Simulation summary

We ran PBE on an isolated sheet of BP and found that its CBM depth below vacuum is 4.23 eV.